| Formula | Method | Interfacial work of separation [J/m^2] | Shortest film–substrate distance [Å] | Interfacial dipole shift [eV] |
|---|---|---|---|---|
| I-42d CdSnP2(110) on Fd-3m Ge(110) | r2SCAN+rVV10 | 2.05 | 2.33 | -0.0583 |